{"compound": "Au4AgGa", "space_group": "Cmmm, No. 65", "method": "PBEsol", "bulk modulus [GPa]": 148}
{"compound": "Ga6AlPSb6", "space_group": "Imm2", "method": "HSE06", "remark": "doubtful: it includes the strain energy of another functional's geometry", "energy of formation [eV/atom]": -0.28}
{"compound": "Fe2PtPd", "space_group": "Pmmm, No. 47", "method": "AM05", "remark": "doubtful: it includes the strain energy of another functional's geometry", "energy of formation [eV/atom]": -0.12}
{"compound": "ScPb2TaO6", "space_group": "I4/m, No. 87", "method": "HSE06", "energy of formation [eV/atom]": -2.41}
{"compound": "Ta2CoAg", "space_group": "Pmm2, No. 25", "method": "optB88-vdW", "net moment [μB/atom]": 0.03}
{"compound": "WV2C", "space_group": "Cmcm, No. 63", "system": "uniaxial strain ∥ [100]: +2%", "method": "BLYP", "calculated band gap [eV]": 0.00}
{"compound": "LiBa2AgP2", "space_group": "P-6m2, No. 187", "method": "r2SCAN", "volume [Å³/atom]": 26.1}
{"compound": "SrGe2Se3", "space_group": "Immm, No. 71", "method": "r2SCAN", "energy of formation [eV/atom]": -0.81}
{"compound": "RbScI4O12", "space_group": "C2, No. 5", "method": "PBEsol", "calculated smallest direct gap [eV]": 3.369}
{"compound": "Cr2MoVN4", "space_group": "P-6m2, No. 187", "system": "ε_biax = -1.5% in the (0001) plane", "method": "r2SCAN", "density of states within about 0.2 eV of the Fermi level [states/eV per atom]": 0.451, "energy relative to the unstrained cell [meV/atom]": 9.021, "mean in-plane stress, positive in tension [GPa]": -11.53}
{"compound": "neptunium(III) fluoride", "space_group": "P63/m, No. 176", "method": "HSE06", "calculated band gap [eV]": 3.46}
{"compound": "K4Cd4As2BiSb", "space_group": "I4mm, No. 107", "system": "-3.6% equibiaxial strain in (110), other strain components zero", "method": "AM05", "energy relative to the unstrained cell [meV/atom]": 16.52, "mean in-plane stress, positive in tension [GPa]": -2.755}